First-principles data

Q: What does HSE06@PBE give for CdMgS2 (space group P3m1, trigonal) ([1-100] axis strained uniaxially by +0.5%)?
A: The calculated smallest direct gap is 2.819 eV.